First-principles data

* monoclinic W$_3$MoO$_{12}$ (space group Cm), +1.2% axial strain in the [100] direction: HSE06@PBE theoretical smallest direct gap 2.931 eV